Calculated properties

GaP, antimony-on-gallium substitution (SbGa), charge +2, atom: P with 3 Ga at 2.41 Å and 1 Sb at 2.49 Å, 2.5 Å from the defect by PBEsol ΔSCF on r2SCAN geometries (remark: such values missed their lab check, which had only other elements; one k-point can split like atoms by about 0.3 eV) → ΔE_B(P 2p) relative to the perfect crystal 1.13 eV
zinc-blende InP [F-43m], O on P's site next to Si on In's site, charge 0, atom: P with 1 Si at 2.28 Å and 3 In at 2.58 to 2.62 Å, 2.3 Å from the defect by PBEsol ΔSCF on r2SCAN geometries (remark: such values missed their lab check, which had only other elements; one k-point can split like atoms by about 0.3 eV) → ΔE_B(P 2p) relative to the perfect crystal 0.28 eV